| crystal | space group | method | bulk elastic modulus [GPa] |
|---|---|---|---|
| RhTe2 | Pa-3 | r2SCAN+rVV10 | 109 |
| AgBSe₂ | Pna2₁ | r2SCAN | 79 |
| ordered SrMg₂In₀.₇₅Ga₀.₇₅Al₀.₅N₄ | Pm | r2SCAN | 123 |
| LiCu₂Mn₅Te₈ | P4̄m2 | r2SCAN | 40 |
| double perovskite Ba₂ScTaO₆ | Fm3̄m | r2SCAN | 163 |
| Y3Ni2B2N3 | I4/mmm | r2SCAN | 189 |
| TlSn₂Br₅ | Pna2₁ | r2SCAN+rVV10 | 17 |
| BaCaMgTe₃ | R3m | r2SCAN | 32 |